We ran PBEsol on HSE06 geometries on a Cl-for-O substitution adjacent to an O-site vacancy (ClO–VO) in monoclinic ZrO<sub>2</sub> (charge +2, spin 1/2, on the O site with 3 Zr at a mean 2.09 Å and the O site with 3 Zr at a mean 2.09 Å, about C1 symmetry, nucleus: Zr with 6 O at 2.03 to 2.29 Å and 1 Cl at 2.55 Å, 6.07 Å from the atom with the most spin) (remark: hardly checked against measurements for such a metal; much of the isotropic part may be the PAW potential's error; the isotropic part is numerically unsure by about 3 MHz; the orbital term is left out, and may be large; the isotropic part lacks core polarization) and found that its isotropic component of the ⁹¹Zr hyperfine tensor is -12.9 MHz.